DFT results

monoclinic CuYCa2S4 (C2/m)
functional: r²SCAN
total magnetic moment per atom: 0.00 μ_B/atom